Computed values

MgTiNi4 in F-43m | LDA | density of states within about 0.2 eV of the Fermi level: 0.673 states/eV per atom
Cs3TaS4 in I-43m | PBEsol (remark: without LO-TO splitting) | highest zone-center phonon: 420 cm-1
TaMo2N3 in Amm2 | PBEsol (remark: without LO-TO splitting) | highest zone-center phonon: 599 cm-1
Li2SnF6 in P-31m | M05-2X | calculated smallest direct gap: 12.14 eV
CaMg2Sb2 in P-3m1, under an applied pressure of 2 GPa | PET-OMAD-S (machine-learned potential) | shear modulus (Hill average): 29.22 GPa | Young's modulus (Hill average): 73.04 GPa | elastic constant C11: 91.40 GPa | elastic constant C12: 35.36 GPa | elastic constant C13: 28.69 GPa | elastic constant C33: 73.81 GPa
W3Ge4Si2 in C222 | r2SCAN | density: 11.45 g/cm³ | mean distance to the nearest neighbour: 2.594 Å | lattice constant a: 4.719 Å | lattice constant b: 8.215 Å | lattice constant c: 6.723 Å | mean distance from the W site to its 10 nearest neighbours: 2.690 Å
LiAgPb2I6 in R3 | LDA | volume: 34.5 Å³/atom
Bi2O2Se in I4/mmm | PET-OMat-S (machine-learned potential) | lowest optical phonon at the zone centre (negative if imaginary): 28.84 cm⁻¹
Sc3ZnO in P6_3/m | MACE-MPA-0 (machine-learned potential) | elastic constant C44: 15.91 GPa | Poisson's ratio (Hill average): 0.325 | longitudinal speed of sound in a polycrystal: 5.712 km/s | transverse speed of sound in a polycrystal: 2.910 km/s | elastic Debye temperature: 378.7 K
TlCl2Br in Cm, under an applied pressure of 3 GPa | SevenNet-l3i5+D3(BJ) (machine-learned potential) (remark: without LO-TO splitting) | highest zone-center phonon: 240 cm-1
SnHg2ZnTe4 in P-4m2 | PBEsol | calculated band gap: 0.00 eV
Rb2AuCuS2 in C2/m | HSE06 | mean distance from the S site to its 2 nearest neighbours: 2.249 Å
BaHBrCl in Pm, (001) in-plane biaxial strain of +1%, no out-of-plane cell relaxation | r²SCAN+D4 | static dielectric constant: 8.3
ordered Ge0.5Si2.5N4 in F-43m, under an applied pressure of 6 GPa | GFN1-xTB (tight binding) | volume: 9.0 Å³/atom
Lu2O2S in P-3m1 | PBEsol | formation energy: -3.22 eV/atom
Sc3AuIn2 in P4/mmm | r2SCAN | lattice constant a: 3.349 Å | lattice constant c: 11.46 Å | density: 7.253 g/cm³ | mean distance to the nearest neighbour: 3.011 Å | mean distance from Au to its 8 nearest neighbours: 2.914 Å